Relaxed structures from a DFT study of Gd on Al's site in GaAl3P4 (P-43m)

They can include metastable forms and reference structures, such as a clean host or a free molecule. Learned potentials proposed many of the starting structures, and made any amorphous part.

A periodic cell (Al17Ga6GdP24), relaxed in r2SCAN with forces of up to 0.11 eV/Å left:
48
Lattice="-5.4726 -5.4726 5.4726 -5.4726 5.4726 5.4726 -5.4726 0 -10.9453" pbc="T T T"
P -6.987 1.188 -6.692
Al -8.175 -2.754 -5.496
Ga -5.468 -0.067 -5.415
Al -8.25 2.715 -5.447
P -9.446 -4.271 -4.242
P -6.853 -1.409 -4.056
P -9.598 1.363 -4.08
P -4.09 1.351 -4.109
Gd -10.954 -2.7 -2.723
Al -5.478 -2.736 -2.686
Al -2.737 -0.016 -2.738
Al -8.155 0.055 -2.726
Al -10.947 2.74 -2.736
P -6.856 -4.116 -1.363
P -4.105 -1.363 -1.354
P -12.299 1.365 -1.393
P -6.796 1.41 -1.365
P -9.575 4.094 -1.365
P -9.402 -1.195 -1.195
Ga -5.471 0.002 0.004
Al -8.206 2.736 -0.002
Al -8.16 -2.734 0.052
Ga -10.948 0.058 0.053
P -12.29 -1.406 1.346
P -6.821 -1.35 1.407
P -9.578 1.417 1.406
P -4.091 1.358 1.362
P -6.841 4.11 1.352
Al -10.918 -2.737 2.711
Al -13.642 -0.058 2.732
Al -2.781 -0.06 2.738
Al -8.208 0.021 2.735
Al -5.469 2.738 2.687
Al -5.5 -2.739 2.762
P -6.858 -4.123 4.106
P -4.132 -1.407 4.126
P -9.596 -1.349 4.063
P -6.843 1.418 4.064
P -4.094 4.065 4.058
Al -8.259 -2.735 5.418
Ga -5.475 0.057 5.417
Ga -5.479 5.411 5.419
Ga -10.948 0.001 5.467
Al -8.214 2.736 5.474
P -7.013 -1.201 6.666
P -9.622 1.408 6.836
P -6.845 4.094 6.838
Al -8.263 0.052 8.195

A periodic cell (Al17Ga6GdP24, charge +2), relaxed in r2SCAN with forces of up to 0.19 eV/Å left:
48
Lattice="-5.4726 -5.4726 5.4726 -5.4726 5.4726 5.4726 -5.4726 0 -10.9453" pbc="T T T"
P -7.035 1.03 -6.521
Al -8.212 -2.766 -5.442
Al -8.231 2.746 -5.38
Ga -5.4 -0.158 -5.324
P -9.575 -4.15 -4.114
P -9.588 1.341 -4.059
P -4.083 1.348 -4.091
P -12.268 4.083 -4.134
P -6.858 -1.464 -4.015
Gd -11.496 -2.707 -2.775
Al -2.707 -0.027 -2.751
Al -5.477 2.69 -2.75
Al -8.197 -0.035 -2.696
Al -10.95 2.748 -2.71
P -14.969 -1.403 -1.41
P -4.083 -1.372 -1.386
P -12.303 1.365 -1.361
P -6.822 1.352 -1.359
P -9.559 4.069 -1.35
P -9.589 -1.362 -1.337
Al -8.224 -2.747 -0.009
Ga -16.357 -0.029 -0.028
Ga -10.921 0.013 0.024
Ga -5.449 -0.028 -0.022
Al -8.18 2.714 0.001
P -6.84 -1.364 1.339
P -6.815 4.098 1.349
P -12.298 -1.361 1.393
P -9.568 1.384 1.374
P -4.044 1.358 1.355
Al -5.509 -2.732 2.697
Al -2.748 -0.102 2.693
Al -8.184 0.014 2.69
Al -5.417 2.762 2.672
Al -13.695 -0.006 2.756
Al -10.934 2.682 2.79
P -9.59 -1.328 4.043
P -6.827 1.438 4.009
P -6.799 -4.135 4.08
P -4.109 -1.419 4.097
P -12.333 1.344 4.123
Al -8.257 -2.796 5.337
Ga -5.385 0.108 5.338
Al -8.177 2.753 5.439
Ga -10.957 -0.001 5.451
P -7.134 -0.998 6.434
P -9.601 1.421 6.778
Al -8.274 0.125 8.211

A periodic cell (Al17Ga6GdP24, charge +2, atomic moments summing to 1.2 μB), relaxed in r2SCAN:
48
Lattice="-5.4726 -5.4726 5.4726 -5.4726 5.4726 5.4726 -5.4726 0 -10.9453" pbc="T T T"
P -7.091 1.062 -6.609
Al -8.224 -2.778 -5.463
Ga -5.415 -0.117 -5.43
Al -8.29 2.738 -5.424
P -9.589 -4.143 -4.116
P -6.844 -1.437 -4.083
P -9.62 1.328 -4.084
P -4.101 1.338 -4.126
Al -8.12 0.046 -2.78
Al -2.735 -0.036 -2.76
Al -10.971 2.734 -2.731
Gd -11.163 -2.568 -2.524
P -4.101 -1.378 -1.383
P -12.326 1.348 -1.386
P -6.788 1.392 -1.378
P -9.56 4.068 -1.399
P -9.314 -1.157 -1.159
Al -8.135 -2.797 0.042
Ga -5.46 -0.018 -0.024
Ga -10.956 0.063 0.041
Al -8.189 2.728 -0.03
P -12.309 -1.388 1.332
P -6.838 4.097 1.341
P -6.809 -1.356 1.375
P -9.552 1.399 1.375
P -4.096 1.352 1.351
Al -5.509 -2.775 2.725
Al -10.929 -2.746 2.688
Al -2.804 -0.108 2.673
Al -13.688 -0.016 2.709
Al -8.197 0.001 2.709
Al -5.465 2.741 2.683
Al -10.933 2.709 2.769
P -9.595 -1.356 4.036
P -6.844 1.402 4.046
P -6.852 -4.146 4.082
P -4.137 -1.44 4.099
P -12.316 1.335 4.084
P -4.1 4.083 4.075
Al -8.269 -2.792 5.374
Ga -10.949 -0.026 5.438
Ga -5.449 0.035 5.373
Al -8.205 2.727 5.449
Ga -5.477 5.452 5.459
P -7.073 -1.162 6.578
P -9.621 1.393 6.787
P -6.837 4.07 6.816
Al -8.293 0.065 8.193

A periodic cell (Al17Ga6GdP24, charge -2), relaxed in r2SCAN with forces of up to 0.10 eV/Å left:
48
Lattice="-5.4726 -5.4726 5.4726 -5.4726 5.4726 5.4726 -5.4726 0 -10.9453" pbc="T T T"
P -7.024 1.179 -6.689
Al -8.168 -2.756 -5.487
Al -8.262 2.717 -5.458
Ga -5.457 -0.06 -5.438
P -9.419 -4.237 -4.196
P -6.842 -1.403 -4.066
P -9.599 1.373 -4.073
P -4.083 1.353 -4.11
Gd -11.008 -2.699 -2.715
Al -5.477 -2.741 -2.696
Al -2.737 -0.019 -2.737
Al -8.139 0.06 -2.739
Al -10.955 2.736 -2.738
P -4.1 -1.37 -1.358
P -12.297 1.369 -1.391
P -6.789 1.415 -1.367
P -9.565 4.094 -1.383
P -9.363 -1.225 -1.238
Ga -10.93 0.015 0.008
Ga -5.477 -0.011 0.001
Al -8.206 2.741 -0.014
Al -8.148 -2.735 0.052
P -12.285 -1.422 1.324
P -1.377 -1.368 1.371
P -6.824 -1.345 1.418
P -9.582 1.402 1.383
P -4.095 1.358 1.358
P -6.849 4.102 1.359
Al -10.917 -2.731 2.707
Al -13.612 -0.071 2.731
Al -2.8 -0.066 2.734
Al -8.213 0.026 2.733
Al -5.463 2.737 2.702
Al -5.506 -2.739 2.769
P -6.863 -4.124 4.111
P -4.136 -1.42 4.135
P -9.599 -1.347 4.056
P -12.318 1.349 4.116
P -6.844 1.411 4.075
Al -8.26 -2.739 5.42
Ga -5.472 0.047 5.441
Ga -10.94 -0.014 5.474
Al -8.207 2.736 5.488
Ga -5.467 5.453 5.461
P -7.055 -1.187 6.671
P -9.635 1.423 6.835
Al -8.274 0.08 8.201
P -9.572 -1.382 9.541

A periodic cell (Al17Ga6GdP24, charge -1, atomic moments summing to 0.2 μB), relaxed in r2SCAN:
48
Lattice="-5.4726 -5.4726 5.4726 -5.4726 5.4726 5.4726 -5.4726 0 -10.9453" pbc="T T T"
P -7.004 1.189 -6.697
Al -8.17 -2.756 -5.491
Al -8.257 2.717 -5.454
Ga -5.468 -0.06 -5.428
P -9.429 -4.261 -4.227
P -6.851 -1.403 -4.06
P -9.598 1.368 -4.077
P -4.087 1.351 -4.109
Gd -10.965 -2.699 -2.722
Al -5.481 -2.738 -2.69
Al -2.737 -0.016 -2.737
Al -8.151 0.059 -2.73
Al -10.948 2.738 -2.737
P -4.103 -1.367 -1.356
P -12.297 1.368 -1.395
P -6.794 1.415 -1.366
P -9.572 4.097 -1.373
P -9.385 -1.204 -1.21
Ga -10.944 0.04 0.035
Ga -5.475 -0.003 0.002
Al -8.209 2.738 -0.008
Al -8.157 -2.734 0.053
P -12.289 -1.417 1.336
P -6.824 -1.347 1.413
P -9.582 1.411 1.398
P -4.092 1.356 1.357
P -6.845 4.105 1.356
Al -10.917 -2.734 2.71
Al -13.629 -0.065 2.732
Al -2.791 -0.064 2.737
Al -8.21 0.025 2.735
Al -5.465 2.735 2.692
Al -5.501 -2.737 2.763
P -6.86 -4.122 4.107
P -4.132 -1.416 4.132
P -9.598 -1.346 4.059
P -12.327 1.353 4.115
P -6.84 1.413 4.072
P -4.096 4.076 4.06
Al -8.26 -2.736 5.417
Ga -5.472 0.046 5.433
Ga -5.474 5.426 5.436
Ga -10.945 -0.005 5.471
Al -8.209 2.736 5.48
P -7.031 -1.2 6.672
P -9.626 1.415 6.836
P -6.847 4.098 6.843
Al -8.265 0.063 8.196

A periodic cell (Al17Ga6GdP24, charge +1, atomic moments summing to 0.6 μB), relaxed in r2SCAN with forces of up to 0.10 eV/Å left:
48
Lattice="-5.4726 -5.4726 5.4726 -5.4726 5.4726 5.4726 -5.4726 0 -10.9453" pbc="T T T"
P -9.566 -1.404 -6.835
P -6.916 1.268 -6.768
Al -8.186 -2.783 -5.487
Ga -5.468 -0.049 -5.466
Al -8.25 2.689 -5.463
P -9.527 -4.183 -4.167
P -6.837 -1.412 -4.095
P -9.603 1.323 -4.085
P -4.107 1.332 -4.1
Al -8.115 0.048 -2.758
Al -5.48 -2.735 -2.691
Gd -10.932 -2.405 -2.685
Al -2.738 -0.034 -2.739
Al -10.951 2.718 -2.739
P -4.102 -1.378 -1.357
P -12.303 1.323 -1.397
P -6.796 1.395 -1.351
P -9.582 4.075 -1.379
P -9.252 -1.125 -1.051
Ga -5.464 -0.018 0.009
Al -8.212 2.735 -0.012
Al -8.113 -2.806 0.107
Ga -10.974 0.048 0.085
P -12.335 -1.402 1.354
P -6.8 -1.355 1.429
P -4.099 1.349 1.365
P -9.57 1.409 1.405
P -6.845 4.096 1.353
Al -10.942 -2.741 2.696
Al -13.689 -0.03 2.733
Al -8.21 0.007 2.738
Al -2.743 -0.037 2.729
Al -5.468 2.737 2.693
Al -5.481 -2.75 2.772
P -9.619 -1.364 4.041
P -6.849 -4.141 4.094
P -12.323 1.344 4.102
P -6.848 1.405 4.069
P -4.112 4.07 4.09
Al -8.295 -2.794 5.37
Ga -5.464 0.027 5.391
Ga -10.95 -0.021 5.458
Al -8.209 2.729 5.481
Ga -5.483 5.433 5.461
P -7.109 -1.19 6.573
P -9.627 1.394 6.821
P -6.841 4.078 6.843
Al -8.298 0.034 8.199

A periodic cell (Al17Ga6GdP24, charge +1, atomic moments summing to 0.6 μB), relaxed in r2SCAN with forces of up to 0.15 eV/Å left:
48
Lattice="-5.4726 -5.4726 5.4726 -5.4726 5.4726 5.4726 -5.4726 0 -10.9453" pbc="T T T"
P -7.002 1.111 -6.611
Al -8.197 -2.76 -5.464
Ga -5.43 -0.113 -5.374
Al -8.241 2.715 -5.412
P -9.51 -4.214 -4.171
P -4.089 1.344 -4.095
P -9.6 1.351 -4.064
P -12.298 4.083 -4.115
P -6.848 -1.438 -4.042
Gd -11.259 -2.683 -2.794
Al -5.476 2.706 -2.763
Al -8.179 -0.003 -2.717
Al -2.726 -0.029 -2.745
Al -10.955 2.736 -2.718
P -15.002 -1.41 -1.409
P -4.098 -1.376 -1.375
P -12.306 1.361 -1.368
P -6.816 1.367 -1.364
P -9.569 4.074 -1.359
P -9.503 -1.304 -1.285
Al -8.197 -2.753 0.017
Ga -10.932 0.018 0.032
Ga -5.461 -0.02 -0.011
Al -8.193 2.72 -0.005
P -6.829 4.099 1.348
P -12.304 -1.387 1.365
P -6.839 -1.363 1.366
P -9.574 1.39 1.378
P -4.07 1.35 1.362
Al -5.515 -2.74 2.725
Al -2.765 -0.085 2.727
Al -13.668 -0.037 2.749
Al -8.202 0.011 2.705
Al -5.445 2.751 2.678
Al -10.943 2.7 2.779
P -9.604 -1.347 4.042
P -6.84 1.426 4.028
P -6.829 -4.14 4.092
P -4.129 -1.425 4.104
P -12.327 1.346 4.115
Al -8.276 -2.783 5.361
Ga -5.415 0.096 5.357
Ga -5.445 5.418 5.437
Ga -10.955 -0.007 5.456
Al -8.196 2.744 5.453
P -7.129 -1.043 6.491
P -9.618 1.414 6.801
Al -8.284 0.102 8.216

A periodic cell (Al35Ga12GdP48), relaxed in r2SCAN:
96
Lattice="5.4726 10.9453 5.4726 5.4726 5.4726 -10.9453 -5.4726 10.9453 -5.4726" pbc="T T T"
P 1.366 15.05 -12.314
P 4.093 17.78 -12.316
Al 2.732 13.678 -10.95
Ga -0.008 16.362 -10.89
Al 2.779 19.16 -10.899
P 3.951 9.731 -9.731
P 1.347 12.338 -9.588
P 4.102 15.042 -9.58
P 1.373 17.779 -9.574
P 6.84 17.775 -9.571
P -1.386 15.014 -9.54
P 4.133 20.521 -9.547
Gd 5.48 8.186 -8.197
Al 2.69 10.98 -8.217
Al 0.006 13.677 -8.21
Al 5.471 13.675 -8.209
Al 2.736 16.402 -8.206
Al 0.001 19.145 -8.209
Al 5.475 19.141 -8.207
Al 2.737 21.881 -8.202
Al 5.473 24.621 -8.21
P -1.331 12.298 -6.876
P 6.816 20.519 -6.867
P 1.37 9.565 -6.843
P 4.101 12.306 -6.843
P 1.368 15.039 -6.841
P 6.842 15.036 -6.839
P 4.102 17.776 -6.849
P 9.566 17.777 -6.846
P 1.367 20.513 -6.841
P 4.099 23.26 -6.845
P 3.922 6.666 -6.672
P 7.003 9.746 -6.676
Ga 0.007 10.939 -5.473
Al -2.685 13.666 -5.527
Al 2.735 13.673 -5.474
Al 8.212 13.674 -5.468
Ga -0.002 16.407 -5.479
Ga 5.468 16.405 -5.473
Al 2.741 19.143 -5.48
Al 8.169 19.158 -5.513
Ga 5.47 21.887 -5.477
Al 2.73 24.614 -5.468
Al 2.681 8.192 -5.417
Ga 5.475 10.994 -5.411
P -3.935 12.142 -4.279
P 1.338 6.823 -4.06
P -1.331 9.541 -4.119
P 4.099 9.569 -4.1
P 1.372 12.311 -4.1
P 6.844 12.348 -4.055
P -1.371 15.041 -4.108
P 4.097 15.038 -4.104
P 9.576 15.047 -4.105
P 1.376 17.768 -4.121
P 6.846 17.775 -4.109
P 4.11 20.509 -4.112
Al -2.689 10.886 -2.751
Al 0.025 19.147 -2.767
Al 2.733 5.46 -2.726
Al -0.002 8.203 -2.73
Al 2.724 10.928 -2.732
Al -0.004 13.671 -2.734
Al 5.439 13.673 -2.711
Al 2.735 16.407 -2.738
Al 8.153 16.354 -2.727
Al -2.684 16.457 -2.728
Al 5.476 19.141 -2.741
Al 2.75 21.882 -2.748
P 1.363 4.092 -1.369
P 4.1 6.84 -1.371
P -1.388 6.863 -1.398
P 1.364 9.565 -1.365
P 4.079 12.296 -1.365
P 1.365 15.042 -1.372
P -1.33 17.823 -1.374
P 4.103 17.779 -1.376
P 1.391 20.487 -1.411
P 6.797 15.012 -1.349
Ga 0.004 21.83 -0.059
Ga -0.003 5.517 -0.049
Al 2.734 8.201 0.001
Ga -0.001 10.94 -0.001
Ga 5.47 10.939 -0.002
Al 2.725 13.671 0.003
Ga 0.002 16.415 0
Ga 5.464 16.414 0.01
Al 2.743 19.142 -0.005
P 1.372 6.835 1.372
P 4.106 9.566 1.361
P 6.84 12.304 1.372
P 4.097 15.036 1.369
P 1.372 17.785 1.368
Al 2.736 10.926 2.732
Al 5.467 13.669 2.736
Al 2.731 16.406 2.73

A periodic cell (Al17Ga6GdP24, charge +1, net moment 1 μB), relaxed in HSE06:
48
Lattice="-5.4726 -5.4726 5.4726 -5.4726 5.4726 5.4726 -5.4726 0 -10.9453" pbc="T T T"
P -9.573 -1.417 -6.836
P -6.906 1.271 -6.781
Al -8.192 -2.792 -5.485
Ga -5.475 -0.05 -5.462
Al -8.25 2.678 -5.471
P -9.538 -4.182 -4.16
P -6.84 -1.424 -4.093
P -9.607 1.335 -4.079
P -4.109 1.33 -4.099
P -12.314 4.09 -4.099
Al -8.112 0.053 -2.77
Al -5.48 -2.742 -2.692
Gd -10.925 -2.406 -2.68
Al -2.735 -0.03 -2.739
Al -10.953 2.728 -2.737
P -4.098 -1.381 -1.363
P -12.305 1.332 -1.404
P -9.582 4.088 -1.383
P -6.8 1.391 -1.348
P -9.237 -1.106 -1.032
Ga -5.456 -0.018 0.008
Al -8.216 2.741 -0.017
Al -8.107 -2.81 0.114
Ga -10.991 0.054 0.089
P -12.337 -1.421 1.352
P -6.802 -1.346 1.429
P -4.096 1.35 1.368
P -9.567 1.408 1.399
P -6.849 4.094 1.352
Al -10.941 -2.745 2.7
Al -13.684 -0.031 2.721
Al -8.213 0.01 2.742
Al -2.751 -0.039 2.737
Al -5.473 2.732 2.692
Al -5.484 -2.755 2.764
P -9.619 -1.364 4.045
P -6.85 -4.137 4.095
P -12.327 1.341 4.098
P -6.851 1.405 4.074
P -4.11 4.058 4.082
Al -8.294 -2.789 5.374
Ga -5.458 0.03 5.391
Ga -10.953 -0.02 5.46
Al -8.206 2.736 5.484
Ga -5.479 5.43 5.452
P -7.098 -1.193 6.579
P -9.62 1.393 6.821
Al -8.295 0.031 8.199

A periodic cell (Al17Ga6GdP24), relaxed in HSE06 with forces of up to 0.14 eV/Å left:
48
Lattice="-5.4726 -5.4726 5.4726 -5.4726 5.4726 5.4726 -5.4726 0 -10.9453" pbc="T T T"
P -7.006 1.175 -6.679
Al -8.168 -2.755 -5.499
Ga -5.47 -0.071 -5.415
Al -8.257 2.714 -5.442
P -9.425 -4.287 -4.258
P -6.854 -1.409 -4.052
P -9.601 1.362 -4.075
P -4.091 1.351 -4.106
Gd -10.953 -2.706 -2.727
Al -5.478 -2.736 -2.686
Al -2.737 -0.015 -2.738
Al -8.152 0.059 -2.721
Al -10.95 2.737 -2.735
P -6.858 -4.112 -1.36
P -4.104 -1.364 -1.357
P -12.297 1.361 -1.393
P -6.794 1.413 -1.364
P -9.575 4.092 -1.371
P -9.386 -1.188 -1.182
Ga -5.469 0.001 0.004
Al -8.205 2.74 -0.004
Al -8.157 -2.732 0.061
Ga -10.939 0.06 0.057
P -12.29 -1.408 1.343
P -6.82 -1.349 1.412
P -9.573 1.422 1.409
P -4.09 1.36 1.361
P -6.842 4.108 1.355
Al -10.921 -2.735 2.709
Al -13.635 -0.06 2.732
Al -2.788 -0.064 2.74
Al -8.21 0.021 2.736
Al -5.468 2.738 2.688
Al -5.5 -2.738 2.762
P -6.858 -4.122 4.105
P -9.599 -1.35 4.06
P -4.134 -1.411 4.128
P -6.847 1.422 4.062
P -4.09 4.065 4.054
Al -8.263 -2.733 5.413
Ga -5.479 0.06 5.413
Ga -5.476 5.406 5.415
Ga -10.951 0 5.466
Al -8.213 2.74 5.474
P -7.029 -1.189 6.654
P -9.624 1.411 6.833
P -6.845 4.094 6.842
Al -8.267 0.059 8.19

A periodic cell (Al17Ga6GdP24, charge -1, net moment 1 μB), relaxed in HSE06 with forces of up to 0.15 eV/Å left:
48
Lattice="-5.4726 -5.4726 5.4726 -5.4726 5.4726 5.4726 -5.4726 0 -10.9453" pbc="T T T"
P -7.021 1.176 -6.68
Al -8.166 -2.753 -5.496
Ga -5.469 -0.066 -5.426
Al -8.26 2.717 -5.447
P -9.41 -4.275 -4.244
P -6.851 -1.407 -4.056
P -9.601 1.365 -4.075
P -4.09 1.352 -4.108
Gd -10.969 -2.712 -2.726
Al -5.477 -2.737 -2.69
Al -2.737 -0.013 -2.738
Al -8.15 0.058 -2.728
Al -10.952 2.735 -2.737
P -6.854 -4.114 -1.36
P -4.101 -1.365 -1.358
P -12.295 1.364 -1.392
P -6.794 1.414 -1.367
P -9.572 4.092 -1.375
P -9.37 -1.2 -1.197
Ga -10.935 0.041 0.039
Ga -5.471 0 0.002
Al -8.204 2.742 -0.008
Al -8.151 -2.734 0.062
P -12.289 -1.414 1.338
P -6.819 -1.345 1.415
P -9.575 1.415 1.399
P -4.091 1.36 1.361
P -6.844 4.107 1.358
Al -10.92 -2.733 2.71
Al -13.626 -0.066 2.734
Al -2.792 -0.066 2.738
Al -8.211 0.025 2.735
Al -5.466 2.737 2.693
Al -5.502 -2.739 2.763
P -6.86 -4.122 4.107
P -4.135 -1.414 4.13
P -9.6 -1.347 4.058
P -6.845 1.418 4.067
P -4.093 4.075 4.059
Al -8.264 -2.736 5.414
Ga -5.48 0.051 5.427
Ga -5.472 5.423 5.433
Ga -10.948 -0.002 5.468
Al -8.211 2.737 5.479
P -7.047 -1.188 6.659
P -9.627 1.415 6.835
P -6.848 4.097 6.843
Al -8.268 0.067 8.195

A periodic cell (Al17Ga6GdP24, charge +2, net moment 2 μB), relaxed in HSE06 with forces of up to 0.11 eV/Å left:
48
Lattice="-5.4726 -5.4726 5.4726 -5.4726 5.4726 5.4726 -5.4726 0 -10.9453" pbc="T T T"
P -7.094 1.057 -6.606
Al -8.226 -2.79 -5.463
Ga -5.406 -0.113 -5.422
Al -8.288 2.746 -5.428
P -9.603 -4.131 -4.104
P -6.846 -1.442 -4.091
P -9.608 1.329 -4.083
P -4.091 1.343 -4.118
Al -8.109 0.047 -2.781
Al -2.726 -0.036 -2.761
Al -10.966 2.734 -2.739
Gd -11.168 -2.567 -2.528
P -4.09 -1.382 -1.388
P -12.316 1.352 -1.39
P -6.79 1.394 -1.372
P -9.564 4.069 -1.404
P -9.315 -1.151 -1.157
Al -8.132 -2.799 0.04
Ga -5.46 -0.027 -0.03
Al -8.196 2.73 -0.03
Ga -10.969 0.059 0.051
P -12.31 -1.397 1.346
P -4.104 1.351 1.345
P -6.836 4.089 1.339
P -6.818 -1.354 1.376
P -9.558 1.402 1.375
Al -5.506 -2.769 2.719
Al -10.924 -2.749 2.695
Al -2.812 -0.107 2.668
Al -13.695 -0.015 2.702
Al -8.206 0.002 2.71
Al -5.47 2.733 2.685
Al -10.937 2.713 2.772
P -9.594 -1.358 4.044
P -6.844 -4.142 4.076
P -4.131 -1.446 4.101
P -12.323 1.331 4.076
P -6.855 1.4 4.051
P -4.106 4.078 4.069
Al -8.27 -2.801 5.37
Ga -10.951 -0.024 5.441
Ga -5.436 0.043 5.367
Al -8.204 2.732 5.457
Ga -5.472 5.457 5.456
P -7.079 -1.151 6.563
P -9.612 1.387 6.793
P -6.832 4.079 6.818
Al -8.288 0.062 8.203

A periodic cell (Al17Ga6GdP24, charge -2), relaxed in HSE06 with forces of up to 0.13 eV/Å left:
48
Lattice="-5.4726 -5.4726 5.4726 -5.4726 5.4726 5.4726 -5.4726 0 -10.9453" pbc="T T T"
P -7.038 1.166 -6.669
Al -8.164 -2.755 -5.491
Al -8.268 2.717 -5.454
Ga -5.458 -0.069 -5.434
P -9.402 -4.253 -4.215
P -6.843 -1.405 -4.061
P -9.6 1.369 -4.07
P -4.084 1.352 -4.111
Gd -11.016 -2.709 -2.724
Al -5.474 -2.74 -2.696
Al -2.736 -0.015 -2.738
Al -8.144 0.054 -2.733
Al -10.958 2.733 -2.739
P -4.097 -1.37 -1.36
P -12.296 1.365 -1.391
P -6.79 1.414 -1.371
P -9.565 4.091 -1.387
P -9.359 -1.222 -1.221
Ga -10.929 0.017 0.017
Ga -5.473 -0.007 -0.001
Al -8.203 2.745 -0.015
Al -8.143 -2.733 0.059
P -12.288 -1.424 1.327
P -1.378 -1.367 1.377
P -6.819 -1.343 1.419
P -9.576 1.406 1.386
P -4.094 1.359 1.36
P -6.846 4.103 1.36
Al -10.917 -2.729 2.707
Al -13.61 -0.071 2.732
Al -2.801 -0.065 2.739
Al -8.213 0.026 2.732
Al -5.462 2.738 2.701
Al -5.504 -2.739 2.767
P -6.864 -4.12 4.111
P -4.137 -1.421 4.135
P -9.599 -1.348 4.055
P -12.318 1.353 4.116
P -6.847 1.417 4.07
Al -8.263 -2.739 5.419
Ga -5.476 0.055 5.435
Ga -10.941 -0.01 5.471
Al -8.205 2.737 5.489
Ga -5.468 5.45 5.456
P -7.066 -1.173 6.654
P -9.633 1.424 6.835
Al -8.273 0.082 8.196
P -9.569 -1.383 9.537

A periodic cell (Al17Ga6GdP24, charge +1, net moment 1 μB), relaxed in DD-RSH-CAM with forces of up to 0.16 eV/Å left:
48
Lattice="-5.4726 -5.4726 5.4726 -5.4726 5.4726 5.4726 -5.4726 0 -10.9453" pbc="T T T"
P -9.569 -1.423 -6.836
P -6.915 1.269 -6.782
Al -8.188 -2.794 -5.486
Ga -5.475 -0.051 -5.461
Al -8.253 2.676 -5.469
P -9.531 -4.183 -4.159
P -6.843 -1.427 -4.09
P -9.605 1.335 -4.073
P -4.105 1.332 -4.097
P -12.316 4.087 -4.096
Al -8.109 0.054 -2.768
Al -5.481 -2.742 -2.691
Gd -10.927 -2.395 -2.68
Al -2.735 -0.031 -2.739
Al -10.953 2.729 -2.737
P -4.096 -1.384 -1.366
P -12.306 1.333 -1.409
P -6.799 1.396 -1.35
P -9.579 4.086 -1.385
P -9.224 -1.104 -1.027
Ga -5.457 -0.019 0.008
Al -8.215 2.741 -0.018
Al -8.102 -2.81 0.118
Ga -10.99 0.055 0.091
P -12.34 -1.425 1.352
P -6.801 -1.349 1.435
P -9.563 1.413 1.403
P -4.094 1.351 1.37
P -6.851 4.09 1.356
Al -10.941 -2.745 2.696
Al -13.681 -0.034 2.722
Al -8.212 0.011 2.741
Al -2.754 -0.042 2.736
Al -5.473 2.731 2.692
Al -5.483 -2.756 2.766
P -9.619 -1.365 4.038
P -6.853 -4.136 4.093
P -12.33 1.343 4.097
P -6.855 1.408 4.072
P -4.107 4.055 4.08
Al -8.3 -2.791 5.369
Ga -5.455 0.032 5.389
Ga -10.953 -0.021 5.46
Al -8.206 2.736 5.485
Ga -5.479 5.43 5.452
P -7.115 -1.186 6.569
P -9.619 1.396 6.822
Al -8.298 0.033 8.2

A periodic cell (Al17Ga6GdP24), relaxed in DD-RSH-CAM:
48
Lattice="-5.4726 -5.4726 5.4726 -5.4726 5.4726 5.4726 -5.4726 0 -10.9453" pbc="T T T"
P -7.006 1.182 -6.685
Al -8.168 -2.756 -5.497
Ga -5.471 -0.068 -5.417
Al -8.256 2.715 -5.444
P -9.426 -4.279 -4.25
P -9.597 1.367 -4.073
P -4.086 1.354 -4.105
P -6.855 -1.413 -4.049
Gd -10.954 -2.704 -2.726
Al -5.477 -2.736 -2.684
Al -2.738 -0.015 -2.738
Al -8.153 0.058 -2.723
Al -10.948 2.738 -2.735
P -6.861 -4.112 -1.364
P -4.101 -1.366 -1.357
P -12.299 1.367 -1.398
P -6.798 1.416 -1.369
P -9.572 4.091 -1.373
P -9.386 -1.194 -1.19
Ga -5.472 0.002 0.004
Al -8.207 2.739 -0.004
Al -8.157 -2.732 0.057
Ga -10.942 0.057 0.053
P -12.292 -1.413 1.347
P -6.824 -1.353 1.416
P -9.575 1.423 1.411
P -4.087 1.361 1.364
P -6.845 4.108 1.355
Al -10.918 -2.736 2.708
Al -13.636 -0.06 2.73
Al -2.787 -0.064 2.741
Al -8.209 0.025 2.736
Al -5.47 2.738 2.684
Al -5.502 -2.738 2.763
P -6.862 -4.119 4.103
P -9.594 -1.353 4.056
P -4.13 -1.416 4.124
P -6.845 1.424 4.061
P -4.091 4.06 4.05
Al -8.262 -2.733 5.415
Ga -5.478 0.057 5.416
Ga -5.476 5.408 5.417
Ga -10.947 0.001 5.465
Al -8.213 2.739 5.476
P -7.03 -1.196 6.661
P -9.62 1.415 6.841
P -6.848 4.092 6.845
Al -8.266 0.056 8.193

A periodic cell (Al17Ga6GdP24, charge -1, net moment 1 μB), relaxed in DD-RSH-CAM:
48
Lattice="-5.4726 -5.4726 5.4726 -5.4726 5.4726 5.4726 -5.4726 0 -10.9453" pbc="T T T"
P -7.023 1.18 -6.683
Al -8.165 -2.752 -5.494
Ga -5.468 -0.067 -5.426
Al -8.261 2.72 -5.449
P -9.408 -4.268 -4.236
P -6.85 -1.411 -4.053
P -9.598 1.369 -4.072
P -4.086 1.355 -4.108
Gd -10.973 -2.711 -2.726
Al -5.474 -2.737 -2.687
Al -2.737 -0.011 -2.738
Al -8.152 0.053 -2.729
Al -10.951 2.738 -2.738
P -6.858 -4.112 -1.363
P -4.097 -1.366 -1.358
P -12.297 1.369 -1.397
P -6.799 1.418 -1.375
P -9.569 4.091 -1.379
P -9.372 -1.21 -1.205
Ga -10.938 0.035 0.034
Ga -5.474 0.004 0.002
Al -8.206 2.74 -0.008
Al -8.15 -2.733 0.061
P -12.29 -1.422 1.341
P -1.378 -1.376 1.375
P -6.824 -1.347 1.419
P -9.578 1.416 1.399
P -4.088 1.362 1.364
P -6.847 4.107 1.356
Al -10.915 -2.734 2.71
Al -13.625 -0.068 2.731
Al -2.793 -0.066 2.741
Al -8.21 0.032 2.734
Al -5.469 2.737 2.689
Al -5.505 -2.739 2.763
P -6.863 -4.118 4.106
P -4.133 -1.421 4.128
P -9.594 -1.349 4.053
P -6.843 1.42 4.067
P -4.095 4.071 4.055
Al -8.264 -2.736 5.414
Ga -5.477 0.048 5.431
Ga -5.472 5.425 5.436
Ga -10.944 0.002 5.467
Al -8.21 2.736 5.481
P -7.047 -1.194 6.665
P -9.623 1.42 6.843
Al -8.266 0.064 8.197
